DFT results

Formula, Symmetry, System, Theory, Remark, Result
orthorhombic titanium monosilicide (TiSi), "Pnma, no. 62", "P bound to the Si vacancy, P coordination: 2 Si + 7 Ti", PBEsol on rescaled r2SCAN geometries, not checked against measurements, "binding energy of interstitial P to the vacancy (positive if they attract, without zero-point energy) 6.18 eV; binding energy of interstitial P to the vacancy (positive if they attract, with zero-point energy from r2SCAN) 6.19 eV"
LaF3(0001) facet, -, "ligand transfer F* + SiI4 → I* + SiFI3, which hands I to a top La atom (originally bonded to 9 F), 1.33 nm² supercell", RPBE//r2SCAN+rVV10, r2SCAN+rVV10 missed its lab check on barriers; other bonds change too, "activation barrier (from the adsorbed state) 0.88 eV; transition-state energy (relative to the separated reactants) 1.26 eV; reverse barrier (from the adsorbed products) 1.22 eV; overall barrier (largest rise from any state to a later one, desorption included) 1.26 eV"
amorphous indium zinc oxide with an atomic In:Zn ratio of 5:1, -, "O atom (bonded to 2 In and 1 Zn; 2.70 Å from the defect) at two interstitial H from a split H2 (charge 0; as one H on metal and a hydroxyl; the metals nearest to either H are In at 1.8 Å, Zn at 2.3 Å, Zn at 2.4 Å, In at 2.8 Å and In at 2.8 Å)", LAK on r2SCAN geometries, such values missed their lab check; a learned potential made the glass, quadrupole coupling C_Q of ¹⁷O 5.07 MHz
SiO2 on the polar faces of 4H-SiC, -, C atom (bonded to 3 Si at 1.86 to 1.95 Å and 1 P at 1.89 Å; bonded to the added P; 1.4 Å into the 4H-SiC from the interface at the Si face (0001) of 4H-SiC) at a Si dangling bond (backed by three C) with P in place of the Si (charge 0; 0.6 Å into the 4H-SiC from the interface at the Si face (0001) of 4H-SiC) in a stack, HSE, one small model of the interface, intrinsic-atomic-orbital (IAO) charge of C (ground state) -0.95 e
Zn2SnO4 (P4122) with 3.12% of the Zn atoms replaced by W (7.7×10²⁰ cm⁻³), -, "ordered neutral dopants, site CN = 6 (O neighbors), undoped-host lattice (r2SCAN), site sym. 2, w/o SOC", LAK on r2SCAN geometries, not checked against measurements, theoretical mean energy of the majority-spin impurity band in the gap (above the valence band edge) 2.25 eV; theoretical bottom of the majority-spin impurity band in the gap (above the valence band edge) 2.17 eV; theoretical top of the majority-spin impurity band in the gap (above the valence band edge) 2.26 eV; filling of the majority-spin impurity band in the gap 100 %; share on W of the majority-spin impurity band in the gap 76 %; share on W's neighbors of the majority-spin impurity band in the gap 10 %
wurtzite aluminum nitride, "P63mc, no. 186", "pair made of a gallium substitutional on aluminum and the hydrogen interstitial, charge 0, spin 1/2, about Cs symmetry, nucleus: N with 3 Al at 1.88 to 1.92 Å, 1 Ga at 1.95 Å and 1 H at 2.12 Å, 2.12 Å from the atom with the most spin, mean of 2 alike", PBEsol on HSE06 geometries, this charge is never the stable one, isotropic ¹⁴N hyperfine coupling a 9.72 MHz; axial ¹⁴N hyperfine coupling b (A∥ = a + 2b) 3.32 MHz; quadrupole coupling eQVzz/h of ¹⁴N 0.94 MHz; net spin on the atom (in its Voronoi cell) 0.061 electrons
amorphous HfO2 on monolayer WSe2, -, "O vacancy (charge 0; 6.4 Å into the amorphous HfO2 from the interface; nearest its centre are Hf at 2.0 Å, Hf at 2.0 Å and Hf at 2.0 Å) in a stack", PBEsol on HSE06+D3(BJ) geometries, atoms' shifts narrowly missed their lab check; one small model of the interface, "initial-state O 1s binding-energy shift caused by the defect (one atom 2.8 Å from the defect's centre, the higher in value of 2 sorts there) 0.05 eV; initial-state O 1s binding-energy shift caused by the defect (mean over 2 atoms 3.1 Å from the defect's centre) 0.01 eV; initial-state Hf 4f binding-energy shift caused by the defect (one atom 3.2 Å from the defect's centre) -0.04 eV; initial-state O 1s binding-energy shift caused by the defect (one atom 3.2 Å from the defect's centre) 0.00 eV; initial-state O 1s binding-energy shift caused by the defect (one atom 3.3 Å from the defect's centre) -0.06 eV; initial-state O 1s binding-energy shift caused by the defect (one atom 3.4 Å from the defect's centre) -0.11 eV"
Nb, Im-3m, -, r2SCAN + Boltzmann transport, the phonons aren't converged, phonon-limited resistivity at 295 K 19.6 μΩ cm; phonon-limited resistivity at 373 K 24.9 μΩ cm
IrO2, P42/mnm, Co migration by the interstitial mechanism, HSE06 on r2SCAN geometries, not checked against measurements; a hybrid on so coarse a k-mesh is unreliable in a metal, migration barrier (along [001]) -0.05 eV
amorphous In-Ga-Zn oxide (In:Ga:Zn = 1:2:1), -, "Ga atom (neighbours O at 1.83, 1.89 and 1.90 Å; H at 1.58 Å; nearest metal Zn at 3.04 Å; 1.58 Å from the defect) at an O vacancy holding one H (charge 0; as H on metal; the missing O was bonded to 2 Ga and 1 Zn; nearest metals Ga at 1.7 Å, Ga at 1.9 Å, Zn at 2.6 Å, Ga at 3.0 Å and Ga at 3.2 Å)", HSE06 on r2SCAN geometries, a learned potential made the glass; it may ionize in a larger cell; this form is never the stable one in HSE06, net s spin on the atom (in its PAW sphere) 0.030 electrons; net p spin on the atom (in its PAW sphere) 0.029 electrons; net d spin on the atom (in its PAW sphere) 0.003 electrons
CHCCHCHC adsorbed on Pt(111), -, -, RPBE//rev-vdW-DF2, the same calculation in rev-vdW-DF2 missed its lab check, formation energy (against CH4(g) and H2(g)) 7.04 eV
the aqueous cleavage of the Si-Si bond of Si(OH)3-Si(SiH3)3 (a cluster model of silicon) by HF, -, "3 further explicit waters, etchant at 1 mol/L, associative path", PBE0-D3(BJ)/SMD//B3LYP-D4, this method missed its lab check, "Gibbs energy of the reactant complex relative to the separated reactants (25 °C) 12.6 kJ/mol; Gibbs energy of the first transition state relative to the separated reactants (Si-F forms, 25 °C) 55.1 kJ/mol; Gibbs energy of the first intermediate relative to the separated reactants (adduct, 25 °C) 49.2 kJ/mol; Gibbs energy of the second transition state relative to the separated reactants (Si-Si breaks, 25 °C) 51.2 kJ/mol; Gibbs energy of the second intermediate relative to the separated reactants (with the bond broken and a new group on the center, 25 °C) 28.9 kJ/mol; Gibbs energy of the product complex relative to the separated reactants (25 °C) -79.5 kJ/mol"